Calculated properties

vapor-phase conversion of MoI₄ and Al(CH₃)₃ into Mo(CH₃)I₃ and Al(CH₃)₂I by exchange of ligands / PBE0-D3(BJ) on a saddle from the learned potential OrbMol-v2 (remark: not checked against measurements; DFT didn't confirm this saddle) / transition-state electronic energy relative to the separated reactants (triplet path) -33.7 kJ/mol
gas-phase dissociation Ta(NtBu)Br3⁺ → TaBr3 + NtBu⁺ (rearranged) / ωB97M-V//ωB97X-D3(BJ) (remark: not checked against measurements; a ground state's spin is unsure) / energy of dissociation at 0 K 3.24 eV
non-crystalline In–Ga–Zn oxide with [In]:[Ga]:[Zn] = 10:1:1, O atom (bonded to 4 In; 3.90 Å from the defect) at an O vacancy holding two H (charge +2; as one H on metal and a hydroxyl; the missing O was bonded to 4 In; nearest metals In at 2.1 Å, In at 2.2 Å, In at 2.3 Å, In at 2.3 Å and In at 3.4 Å) / LAK on r2SCAN geometries (remark: such values missed their lab check; a learned potential made the glass; the sign means little, as η is near 1) / ¹⁷O C_Q -2.33 MHz
bare Ru(0001) versus methylated amorphous SiO2 (a model of SiOCH), with 2.8 Si-CH3 and 1.4 OH per nm², initial uptake of bis(ethylcyclopentadienyl)ruthenium after the inhibitor pentanenitrile (100 Pa; a full layer wherever it stays), precursor at 10 Pa / transition-state theory on r2SCAN+rVV10 (no better than guessing on published processes) (remark: this method missed its lab check on sticking probabilities; first steps on ideal surfaces, not a film's selectivity; one patch of a glass that a learned potential made; the limits are for a further step that takes 1 s or no time; the slab may have a lower form; this approach missed its lab check on selectivity; uptake on Ru(0001) is rough; uptake on SiOCH may be too high) / lower bound on log10(r_uptake on Ru(0001) / r_uptake on SiOCH) at 150 °C 16.0 / upper bound for the uptake rate on Ru(0001) relative to that on SiOCH, as log10, at 150 °C 20.0
surface reaction CH₂C(ads) + O(ads) → CHC(ads) + OH(ads) on Rh(211) / harmonic transition-state theory on RPBE//rev-vdW-DF2 / lg(k_f/s⁻¹) at 200 °C, site-normalised, unit coverages 0.3 / lg(k_f/s⁻¹) at 300 °C, site-normalised, unit coverages 2.5 / lg(k_f/s⁻¹) at 400 °C, site-normalised, unit coverages 4.0 / lg(k_rev/s⁻¹) at 300 °C, site-normalised, unit coverages -2.5
non-crystalline In–Ga–Zn oxide with [In]:[Ga]:[Zn] = 2:1:2, In atom (bonded to 6 O at 2.11 to 2.34 Å), non-defective cell, melt-quench realization 4 / HSE06 on r2SCAN geometries (remark: such values missed their lab check, which had only other elements; a learned potential made the glass) / C_Q(¹¹⁵In) 197 MHz
the aqueous equilibrium [Pb(NH3)4(H2O)]²⁺ + NH3 ⇌ [Pb(NH3)5]²⁺ + H2O / PBE0-D3(BJ)/SMD//B3LYP-D4 with no outer waters (remark: the same calculation in ωB97M-V/SMD missed its lab check; the method's mean absolute error on like measurements is 8.8 log units) / log K for binding at 25 °C 0.4
bare (010) surface of α-MoO₃, ligand transfer O* + TiF4 → O-TiF3* + F*, which hands F to a top Mo atom (originally bonded to 6 O), A = 1.29 nm² per surface cell / r2SCAN+rVV10 (remark: the slab may be too thin) / zero-point vibrational energy correction to the barrier from the adsorbed state 0.01 eV / zero-point vibrational energy correction to the TS energy, with separated reactants as the zero of energy 0.03 eV / ΔZPE of adsorption before reaction 0.03 eV / zero-point energy correction to the reaction energy, from separated reactants to product 0.03 eV